Computed values

With r2SCAN+rVV10, we obtain for the (0001) surface plane of hexagonal boron nitride (BN) (space group No. 194) (outermost layer BN, subsurface BN) a cleavage energy of 20.0 meV/Å² and a tensile surface stress averaged over directions of 0.0 N/m.
Calculations on Sn substituting for In (Sn_In) in wurtzite indium(III) antimonide with r2SCAN+rVV10 with HSE06 band edges yield a transition level above valence band (+1/0) of 0.37 eV and a transition level below conduction band (+1/0) of 0.00 eV.